Computed values

freestanding (001)-oriented ZrO2 thin film 2 cation layers thick, cut from the ferroelectric orthorhombic Pca2_1 phase, polar axis c, 1×2 cell, with 1 × (O²⁻ added on the positive face and O²⁻ taken off on the negative face) per 53 Å² cell, faces named by its polarization as cut by r2SCAN+rVV10 (remark: not checked against measurements) => energy of the uncleaved crystal above the bulk monoclinic phase (space group P21/c) 34.8 meV per cation
interstitial O2 in a-InGaZnO with In:Ga:Zn = 1:3:2, mean over sites beside voids, Fermi level at the conduction band minimum, against O2 gas by HSE06 (relaxed in HSE06) (remark: a learned potential made the glass; not checked against measurements, and a related check on crystals missed; without dispersion) => charged-state formation energy (q = 0) 1.06 eV, charged-state formation energy (q = -1) 0.25 eV, charged-state formation energy (q = -2) -0.43 eV
hydroxylated β-Ga2O3 substrate, (010) face, OH site density 5.8 nm^-2 (terminal) and 5.8 nm^-2 (bridging), reaction O-H* + GaEt3 → O-GaEt2* + C2H6 (first ligand exchange), 1.37 nm² cell by r2SCAN+rVV10 => Ga-O bond length of the newly formed bond in the product 1.92 Å
monoclinic HZO (HfZrO4) (Pc), C_O–C_O center, polar orthorhombic phase, Hf and Zr in alternate (001) planes, charge -2, on the O site with 2 Hf at 2.12 to 2.24 Å and 2 Zr at 2.15 to 2.26 Å and the O site with 2 Zr at 2.03 to 2.16 Å and 1 Hf at 2.13 Å, atom: C with 1 C at 1.52 Å, 2 Hf at 2.15 to 2.24 Å and 2 Zr at 2.16 to 2.29 Å, part of the defect by PBEsol ΔSCF on r2SCAN geometries (remark: such values missed their lab check) => ΔEB(C 1s) relative to C_O (q = -2) 1.50 eV
CF2O adsorbed on the Ru (0001) facet by detailed balance with unit sticking on r2SCAN+rVV10//rev-vdW-DF2 (remark: the same calculation in rev-vdW-DF2 missed its lab check on binding energies; some starts fell apart, so it may be short-lived) => log10 of the rate constant for desorption in s⁻¹ at 200 °C 5.5, log10 of the rate constant for desorption in s⁻¹ at 300 °C 7.5, log10 of the rate constant for desorption in s⁻¹ at 400 °C 8.9
a-HfO2/ML-WSe2, Hf atom (bonded to 7 O at 2.07 to 2.36 Å; 6.6 Å into the amorphous HfO2 from the interface) in a stack by PBEsol ΔSCF on HSE06+D3(BJ) geometries (remark: atoms' shifts narrowly missed their lab check; one small model of the interface; the frozen core made Hf's shifts 21% too large in test molecules) => Hf 4f core-level shift with respect to the mean binding energy in the a-HfO2 interior 0.20 eV, Hf 4f XPS shift (initial-state part, referenced to the average peak position inside the amorphous HfO2 film) 0.22 eV, final-state term of ΔEB(Hf 4f) relative to the mean line inside the a-HfO2 -0.02 eV
Cl in place of one Cu atom 2.5 Å below the Cu(110) surface by RPBE on rescaled rev-vdW-DF2 geometries (remark: the same calculation in rev-vdW-DF2 missed its lab check on pure metals) => formation energy of substitutional Cl on the Cu site relative to HCl(g) − 1/2 H2(g) and Cu(s) 2.55 eV, energy of segregation from the corresponding site 3.7 Å deep to this site (negative if favorable) -0.06 eV
rhombohedral indium gallium zinc oxide (ZnInGaO4) (R3m), Co_In center, ordered model, neutral, 1e20 defects/cm³ by HSE06 (partly with r2SCAN force constants) + T-matrix and Boltzmann transport (remark: the same calculation in r2SCAN missed its lab check; the real, disordered material conducts heat much less well) => average phonon-defect scattering rate at 0.5 THz due to force-constant changes only 0.0047 ns⁻¹, average phonon-defect scattering rate at 1 THz due to force-constant changes only 0.072 ns⁻¹, average phonon-defect scattering rate at 1.5 THz due to force-constant changes only 0.36 ns⁻¹, average phonon-defect scattering rate at 2 THz due to force-constant changes only 1.1 ns⁻¹, average phonon-defect scattering rate at 3 THz due to force-constant changes only 31 ns⁻¹, average phonon-defect scattering rate at 4 THz due to force-constant changes only 28 ns⁻¹
cyclo[CCCCHCH]* ⟶ CCHCHCC* on IrAl(110) with mixed Al/Ir termination by RPBE//rev-vdW-DF2 => activation energy (Ea) relative to the adsorbed reactant state 0.81 eV
monoclinic HfO2 (P21/c), vacancy of O next to a vacancy of O, charge +1, spin 1/2, on the O site with 4 Hf at a mean 2.20 Å and the O site with 3 Hf at a mean 2.08 Å, about C1 symmetry, nucleus: Hf with 6 O at 2.03 to 2.22 Å, with the most spin by r2SCAN on HSE06 geometries => Voronoi spin population of the atom 0.228 electrons
interstitial O2 in a-InGaZnO with In:Ga:Zn = 5:1:6, at a site beside a void where it rests at charge 0 as a triplet O2 molecule, with O bonded to no metal, and O bonded to no metal, Fermi level at the conduction band minimum, against O2 gas by DFT-r2SCAN (remark: a learned potential made the glass; not checked against measurements, and a related check on crystals missed; without dispersion; one site in one model; in a larger cell the conduction band may take its electrons) => charged-state formation energy (q = -2) 0.31 eV
the reaction Al(CH3CH(CH2)CH3)I* → Al(CH3CH(CH2)CH3)* + I* on Al/Sc-terminated Al3Sc(111) by harmonic transition-state theory on rev-vdW-DF2 (remark: this method missed its lab check on barriers) => log10(k1/s⁻¹), forward step, T = 200 °C 11.8, log10(k1/s⁻¹), forward step, T = 300 °C 11.9, log10(k1/s⁻¹), forward step, T = 400 °C 12.0, lg(k_rev/s⁻¹) at 300 °C, site-normalised, unit coverages 11.0
amorphous phase of HfSiO4, reaction Si-O + H2O → Si-OH + H-O of one molecule with one Si-O bond, at one 1.68 Å bond picked for a low product, with the attacked Si bonded to 4 O, and the leaving O to 2 Si at an angle of 130° to the bond, in the product by r2SCAN+rVV10 (remark: a learned potential made the glass; other bonds change too) => Bader charge on the attacked Si atom 3.23 e, leaving O Bader charge -1.45 e, Bader charge of the oxygen from the molecule -1.54 e, Bader charge of the transferred hydrogen 0.64 e
α-Al2O3 (R-3c), F on O's site next to a vacancy of O, charge +1, atom: Al with 4 O at 1.85 to 2.04 Å and 1 F at 1.99 Å, 1.7 Å from the defect by r2SCAN ΔSCF (remark: such values missed their lab check, which had only other elements) => Al 2p core-level shift (CLS) referenced to the ideal bulk crystal 0.11 eV, initial-state Al 2p binding-energy shift with respect to the pristine crystal 0.72 eV, final-state relaxation contribution to the Al 2p BE shift from the perfect-lattice value -0.61 eV
one CH4 molecule on free-standing monolayer h-BN with a triangular nine-atom hole (six B and three N) whose 9 rim atoms each carry one H, in its physisorption well by r2SCAN+rVV10 => maximum atomic displacement Δr_max within the membrane 0.05 Å, total magnetic moment 0.00 Bohr magnetons
zinc-blende indium arsenide, In vacancy, charge -3, no free-carrier scattering, 1e20 defects/cm³, 300 K, relaxation-time approximation by r2SCAN + T-matrix and Boltzmann transport (remark: this method missed its lab check on dopants that give free carriers; the defect's scattering is probably a little low; the host's gap nearly or wholly closes in this functional; a lower structure may have been missed; this charge state may not be the stable one) => cut-off frequency below which phonon modes account for 50% of the lattice heat conduction 0.72 THz, phonon mean free path ℓ at which the normalised accumulated κ is 50% 340 nm
B1 magnesium oxide, H_i center, charge +1, C3v symmetry by DFT-r2SCAN => bond length r(H–O) in the defect centre 0.973 Å, H···A distance (A = nearest acceptor faced by the defect H, here O) 2.193 Å, total spin magnetic moment 0 Bohr magnetons
the gas-phase reaction SnCl3(NHiPr) → SnCl3 + NHiPr by PBE0-D3(BJ) (remark: not checked against measurements) => bond dissociation enthalpy, ΔH_298 264.3 kJ/mol, entropy of reaction at 298 K and 1 bar 194 J/(mol K)
aqueous cleavage of the Si-N bond of Si(NH2)3-NH2 (a cluster model of silicon nitride) by water (helped by acetic acid), 3 further explicit waters, etchant at 1 mol/L, associative path by ωB97M-V/C-PCM//B3LYP-D4 (remark: this method missed its lab check; ωB97M-V's Si-N barriers are far below those from measured etch rates) => Δ‡G at 25 °C (greatest increase from the reactants or any preceding local minimum) 36.6 kJ/mol, base-10 logarithm of the per-bond Eyring rate in s⁻¹ at 25 °C and an etchant concentration of 1 mol L⁻¹ 6.4
bare Co(0001), reaction [C5H14NSi]* + CoCp2 → C5H5* + [C5H14NSi]Co(C5H5)* (CoCp2 = bis(cyclopentadienyl)cobalt) at a full inhibitor layer of (dimethylamino)trimethylsilane (bound by SiMe3(NMe2) → SiC5H14N* + ½ H2; 2.0 per nm²), less one molecule per cell,, 1.47 nm² cell, gas at 10 Pa by transition-state theory on optB88-vdW//r2SCAN+rVV10 (remark: not checked against measurements; from a constrained structure, not a true saddle; the final products' energy is unknown; with estimated vibrations) => log10(r_net / s⁻¹) per site at 150 °C, competing reactions neglected -22.9, log10(r_net / s⁻¹) per site at 250 °C, competing reactions neglected -16.9, log10(r_net / s⁻¹) per site at 350 °C, competing reactions neglected -14.2
Si-substituted polar orthorhombic ZrO2 (6.25% of cation sites) with plane-by-plane dopant filling of adjacent cation planes normal to the Pca2_1 c axis, stress-free, Zr30Si2O64 cell by r2SCAN+rVV10 (remark: not checked against measurements) => computed bandgap (counting any defect levels) 4.10 eV
gaseous Cu(NH2)(acac)⁺, singlet, cation of: (acetylacetonato)(amido)copper by ωB97X-D3(BJ) (remark: a ground state's spin is unsure) => R_Cu–N 1.914 Å, shortest distance from the central copper atom to a ligand oxygen atom 1.803 Å, maximum centre-to-ligand Cu–O distance 1.848 Å, smallest nitrogen–copper–oxygen angle 107 degrees, largest ∠N–Cu–O 154 degrees, ∠O–Cu–O 99 degrees
a single Ir adatom on W(110) under 3% of biaxial compression by r2SCAN+rVV10 (remark: this method missed its lab check on metal adatoms) => adatom adsorption energy, E_ads = E(slab+atom) − E(slab) − E(atom) -7.735 eV
out-diffusion of nitrogen at the (100) face of rhodium, 1.7 N atoms/nm², from its most stable site 2.15 to 4.3 Å deep to that up to 2.15 Å deep by BEEF-vdW + harmonic transition-state theory on rescaled rev-vdW-DF2 geometries and vibrations => log₁₀[k(200 °C)/s⁻¹] -0.1, log₁₀[k(300 °C)/s⁻¹] 2.2, log₁₀[k(400 °C)/s⁻¹] 3.8